Simulation summary

Crystal; Space group; lab value; Functional; Remark; Formation enthalpy [eV/atom]
NbSiC2; #164; -; PET-OMAD-S (machine-learned potential); doubtful: it includes the strain energy of another functional's geometry; 0.2
BaCaSn2O6; Imm2; -; MACE-MPA-0 (machine-learned potential); -; -2.3
Nb4S7Se; Cm; -; DFT (PBE); doubtful: it includes the strain energy of another functional's geometry; -1.0
MnFeSi; #194; -; DFT (PBEsol); -; -0.4
InNiF3; Pm-3m; -; PBE+U; -; -2.1
YAlO3; Imma; YAlO3 (perovskite, Pnma): formation enthalpy -1813.4 kJ/mol (298 K); DFT (PBE); -; -3.3
TiPd2NiSi4; #6; -; DFT (PBEsol); -; -0.5
ScInGeSiO7; P1; -; RPBE; doubtful: it includes the strain energy of another functional's geometry; -2.2
W2MoGeSi5; #8; -; SevenNet-0 (machine-learned potential); -; -0.4
TaNb2CN2; #5; -; WC; doubtful: it includes the strain energy of another functional's geometry; -1.0
ordered Mg0.4Cd0.2Zn0.4S; #160; -; PBE+D3; doubtful: it includes the strain energy of another functional's geometry; -1.1
TaV3O8; #47; -; DFT-LDA; doubtful: it includes the strain energy of another functional's geometry; -2.9